Simulation summary

r2SCAN meta-GGA predicts that KIn(CN2)2 (C2/m) has a crystal density of 3.20 g/cm^3, a formation energy ΔEcp relative to the most competing phases of 9 meV atom⁻¹ and a cohesive energy of 4.97 eV/atom.
r2SCAN meta-GGA predicts that LiAgF4 (#14) has a formation enthalpy of -1.88 eV/atom.